## PtSe [No. 131]
r²SCAN+rVV10 results
shear modulus G: 23 GPa
elastic modulus: 66 GPa

## AgHgVO4 [No. 7]
r2SCAN results
shear modulus G: 9 GPa
elastic modulus: 25 GPa

## V3Mn4Sb [No. 229]
r2SCAN results
shear modulus G: 74 GPa
elastic modulus: 177 GPa

## MgZrN2 [No. 166]
r2SCAN results
shear modulus G: 134 GPa
elastic modulus: 325 GPa